Simulation summary

compound & symmetry & functional & result \\
\hline
InGaUCl₆ & #163 & r2SCAN+U & shortest U–Cl distance 2.64 Å; shortest Ga–Cl distance 2.99 Å; shortest In–Cl distance 3.19 Å \\
TiVWCo9 & R3m & r²SCAN & Co–Co nearest-neighbor distance 2.43 Å; shortest V–Co distance 2.46 Å; shortest W–Co distance 2.49 Å; shortest Ti–Co distance 2.52 Å \\
Sr₂MgIn₄Ga₃ & #115 & r²SCAN & shortest In–Ga distance 2.66 Å; shortest Mg–In distance 2.84 Å; shortest Sr–Ga distance 3.52 Å \\
Mg16PdAl12 & Cm & r²SCAN & shortest Pd–Al distance 2.60 Å; Al–Al nearest-neighbor distance 2.64 Å; shortest Mg–Pd distance 2.79 Å; shortest Mg–Al distance 2.83 Å; Mg–Mg nearest-neighbor distance 2.97 Å \\
Pd₈Zn₃As₂ & #65 & r²SCAN & shortest Pd–As distance 2.50 Å; shortest Pd–Zn distance 2.53 Å \\
Sr₃Ga₉Al₂ & #71 & r²SCAN & Ga–Ga nearest-neighbor distance 2.64 Å; shortest Ga–Al distance 2.66 Å; shortest Sr–Ga distance 3.24 Å \\
FrRa₂Zn₂F₉ & #160 & r²SCAN & shortest Zn–F distance 1.97 Å; shortest Ra–F distance 2.80 Å; shortest Fr–F distance 3.02 Å \\
CaNi₂Ga & #166 & r²SCAN & shortest Ni–Ga distance 2.41 Å; shortest Ca–Ni distance 2.94 Å; shortest Ca–Ga distance 3.01 Å \\
La₂Au₄GaAl₃ & #115 & r²SCAN & shortest Au–Al distance 2.53 Å; shortest Au–Ga distance 2.61 Å; shortest La–Au distance 3.39 Å \\
MnFeB2 & P21/m & r²SCAN & B–B nearest-neighbor distance 1.78 Å; shortest Fe–B distance 2.15 Å; shortest Mn–B distance 2.16 Å \\
Ti₅P₃ & #62 & r²SCAN & shortest Ti–P distance 2.37 Å \\
Pt₃AuSb₈ & #148 & r²SCAN & shortest Pt–Sb distance 2.69 Å; shortest Au–Sb distance 2.78 Å \\
K2LiEuI6 & Fm-3m & r2SCAN+rVV10 & shortest Li–I distance 2.88 Å; shortest Eu–I distance 3.06 Å; shortest K–I distance 4.20 Å \\
Ca2Au3GaAl4 & P-4m2 & r²SCAN & shortest Au–Al distance 2.50 Å; shortest Ga–Al distance 2.60 Å; shortest Ca–Al distance 3.28 Å \\
RbNpVO₆ & #5 & r²SCAN & shortest V–O distance 1.70 Å; shortest Np–O distance 1.78 Å; shortest Rb–O distance 2.92 Å \\
RbCeMnSe₃ & #63 & r2SCAN+rVV10 & shortest Mn–Se distance 2.49 Å; shortest Ce–Se distance 2.97 Å; shortest Rb–Se distance 3.47 Å \\